Calculated properties

## PtInGa2 in Cmcm
r²SCAN results
volume per atom: 18 Å³/atom

## SrLa3Ga2 in Pmc21
r²SCAN results
Bader volume averaged over Sr sites: 23.0 Å3
Bader volume averaged over La sites: 29.7 Å3
Bader volume averaged over Ga sites: 40.4 Å3

## AgAsSe in P2₁, no. 4
r²SCAN results
Bader volume averaged over Ag sites: 21.4 Å3
Bader volume averaged over As sites: 24.5 Å3
Bader volume averaged over Se sites: 25.9 Å3

## CuPt₅Pd₄ in P4/mmm, no. 123
r²SCAN results
electronic density of states at the Fermi level N(EF): 1.46 per eV per atom

## Bi₂AlTi₄ in I4/mcm, no. 140
r²SCAN results
EFG Vzz (Ti): 1.64 ×10²¹ V/m²
Ti quadrupolar asymmetry parameter ηQ: 0.09
magnitude of the Ti quadrupole coupling constant: 9.78 MHz
highest nuclear quadrupole resonance frequency of titanium: 2.09 MHz
EFG Vzz (Al): 0.80 ×10²¹ V/m²
Al quadrupolar asymmetry parameter ηQ: 0.00

## Al₃ZnAg₃ in R3m, no. 160
r²SCAN results
ρλ along the worst axis: 14.0 ×10⁻¹⁶ Ω m²

## K₄CrO₁₀N₂ in P2₁/c, no. 14
r²SCAN results
E_f: -1.5 eV atom⁻¹

## Zn₂Ca in P6/mmm, no. 191
r²SCAN results
volume per atom: 22 Å³/atom

## MnC₁₂N₄H₈Se₂Cl₂ in P1̄, no. 2
r2SCAN+rVV10 results
electron effective mass m*: 8.70 m₀

## Pm₂Cl₃ in C2/m, no. 12
r2SCAN+rVV10 results
electron effective mass m*: 1.60 m₀

## Ba2AcPuO6 in P21/c
r²SCAN results
volume per atom: 18 Å³/atom

## HgTlPF₆ in Cm, no. 8
r2SCAN+rVV10 results
conduction-band density-of-states effective mass: 1.0 m₀
Nc at 300 K: 2.6e+19 cm⁻³
ΔE to next CB: 1.75 eV
mh*: 0.75 m₀
valence band DOS mass: 1.1 m₀
300 K effective density of valence-band states NV: 2.9e+19 cm⁻³

## Ga₃NiCo₂ in P3̄m1, no. 164
r²SCAN results
mean Bader effective charge QB of Co: -0.26 e
mean Bader effective charge QB of Ni: -0.41 e
mean Bader effective charge QB of Ga: 0.31 e

## Sc₄AsSe₄ in I4/m, no. 87
r²SCAN results
magnitude of the As quadrupole coupling constant: 60.7 MHz
highest nuclear quadrupole resonance frequency of arsenic: 30.3 MHz
EFG Vzz (Se): -4.67 ×10²¹ V/m²
Se quadrupolar asymmetry parameter ηQ: 0.04

## AgTaTi₂ in P4/mmm, no. 123
r²SCAN results
reflectivity (450 nm): 55 %
reflectivity (550 nm): 60 %
reflectivity (633 nm): 64 %
reflectivity (650 nm): 65 %

## Tc₂HgO₈ in P3̄m1, no. 164
r2SCAN+rVV10 results
electron effective mass in the ab plane: 2.2 m₀
electron m* (∥ c): 39 m₀